r2SCANh predicts that Zn15PdSn8O32 (C2/m) has a V/N of 12 Å^3/atom.
r2SCAN predicts that RuIrSb2Te2 (P21) has a V/N of 22 Å^3/atom.
r2SCAN predicts that Ti2CuAg (P4/nmm) has a bulk modulus K of 125 GPa.
r2SCAN gives Ta6B4C5 (C2/m) (rich: C) a surface energy of the most stable facet and termination in the C-rich limit of 1.36 J m⁻² and a work function Φ for the most stable facet and termination at the C-rich limit of 6.41 eV.